Simulation summary

Formula & Symmetry & System & Functional & Remark & Result \\
\hline
AgPtF5 & C2/c & - & r2SCAN & - & energy above the convex hull 0.0 meV per atom; energy of cohesion 3.30 eV atom⁻¹; density 6.02 g/cm^3; formation energy per atom including spin-orbit coupling -1.474 eV atom⁻¹ \\
Sc$_3$Se$_2$S$_2$ & No. 12 & - & r2SCAN & - & atomic volume 21 A^3/atom \\
stillwellite-type BaBPO$_5$(21$\bar{3}$0) & - & O termination above a half-occupied layer of O, BaP (out of Ba$_2$BP$_2$O$_2$), O (out of 3 O), O (out of BO$_2$), O, a half-occupied layer of O, BaBP (out of Ba$_2$BP$_2$O$_2$), BO$_2$, O, 3 O, O, BO (out of BO$_2$) and BaP, from the bulk band edges & r2SCAN & - & electron affinity 0.6 eV \\
Na$_2$CrO$_4$(001) & No. 63 & a half-occupied layer of Na termination above O & r2SCAN & - & shift of the outer Na atoms toward the vacuum, relative to the slab midplane -0.30 angstrom \\
LaCrSe$_3$(101) & No. 62 & Se termination above La & r2SCAN & - & calculated E$_g$(surface) 0.34 eV \\
La$_3$Ni$_2$O$_7$(100) & No. 63 & O termination above La & r2SCAN & - & depth of empty surface states below the conduction band minimum 0.25 eV; scalar surface stress ½ Tr f (positive if tensile) 2.4 N/m \\
V4Al23 & P63/mmc & (10-11) surface, ending in 2 Al (out of 5 Al) over VAl2 & r2SCAN & - & work function 4.1 eV \\
Cu$_{10}$Hg$_3$Zn$_2$Sn$_5$S$_{20}$(20$\bar{1}$) & No. 5 & Cu termination above S, Sn and CuS$_2$, from the bulk band edges & r2SCAN & - & electron affinity 5.2 eV \\
Zr$_6$FeSb$_2$ & No. 189 & neutral antimony vacancy ($\mathrm{V_{Sb}}$), Sb-rich & r2SCAN & - & defect formation energy 4.5 eV \\
LaYb$_3$S$_6$(10$\bar{2}$) & No. 11 & La termination above S & r²SCAN+rVV10 & - & scalar surface stress ½ Tr f (positive if tensile) 0.2 N/m \\
Sr4Ti5Si4O22 & C2/m & (001) surface, ending in 2 O over Ti4O4, from the bulk band edges & r2SCAN & - & IP 8.5 eV \\
ZnSiSb2 & I-42d & Si vacancy & r²SCAN+rVV10 with HSE06 band edges & further charges may be stable & transition level ε(0/-3) measured from the VBM 0.54 eV; transition level ε(0/-3) measured down from the CBM 0.64 eV \\
LaCuTeSe(112) & No. 14 & La$_2$CuTeSe termination above Se & r²SCAN+rVV10 & - & surface energy per unit area 0.8 J/m2 \\
Ge4SeS3 & Pm & (103) surface, ending in Ge over half a plane of S, GeSe (out of GeSeS) and Ge and, on the other side, ending in S (out of GeSeS) over Ge, Ge, half a plane of S and GeSeS & r²SCAN+rVV10 & - & averaged surface energy E$_{surf}$ 0.27 J/m2; mean surface stress (f$_{xx}$ + f$_{yy}$)/2 (tension positive) 0.3 N/m \\
CrLaO3 (2 1 0) surface & Pm-3m & outermost layer half a layer of LaO, subsurface CrO2, from the bulk band edges & HSE06 & - & IP 4.3 eV \\
β-Ga2O3 & C2/m & Li on Ga's site next to a vacancy of O & HSE06 & shallow levels aren't counted & most positive stable charge state 2 e; most negative stable charge state -2 e \\
HfMnSb$_2$(10$\bar{1}$0) & No. 164 & Sb termination above HfMn & r2SCAN & - & atom-projected moment m of the Mn atoms closest to the surface 4.15 μB \\
Ba$_3$Ca$_2$Si$_2$N$_6$ & No. 15 & chromium dopant on a calcium site ($\mathrm{Cr_{Ca}}$) & r²SCAN with HSE06 band edges & further charges may be stable & no. of unpaired electrons for defect charge +3 1; no. of unpaired electrons for defect charge +2 2; no. of unpaired electrons for defect charge +1 3; no. of unpaired electrons for defect charge 0 4; no. of unpaired electrons for defect charge -1 5 \\
Sr$_3$ZnNb$_2$O$_9$(11$\bar{2}$1) & No. 164 & O (out of NbO$_2$) termination above NbO (out of NbO$_2$) and SrO, from the bulk band edges & HSE06 & - & electron affinity 2.8 eV \\
Ca$_6$MgAl(001) & No. 139 & 2 Ca termination above 2 Ca and MgAl & r2SCAN & - & work function 2.8 eV \\
wurtzite AlN & - & carbon-boron pair ($\mathrm{C_{N}}$–$\mathrm{B_{Al}}$) & HSE06 & B_Al–C_N(+5) has rearranged away from the named sites; B_Al–C_N(+5) may not be converged & metastable transition level ε(+5/+4) measured from the VBM 0.62 eV; metastable transition level ε(+5/+4) measured down from the CBM 4.98 eV \\
GaVO$_2$(01$\bar{1}$2) & No. 166 & O termination above GaV & r2SCAN & - & surface energy per unit area 1.1 J/m2 \\
MgSc$_2$Se$_4$ spinel & - & zirconium dopant on a scandium site ($\mathrm{Zr_{Sc}}$), growth conditions giving the lowest defect formation energy & r²SCAN with HSE06 band edges & - & formation energy ΔE$_f$ with the Fermi level at the center of the bandgap -0.29 eV \\
RbBi$_5$Te$_8$ & No. 12 & - & r²SCAN+rVV10 & - & energy above the convex hull 34 meV per atom; energy of cohesion 2.77 eV atom⁻¹; density 6.76 g/cm^3; formation energy per atom including spin-orbit coupling -0.290 eV atom⁻¹ \\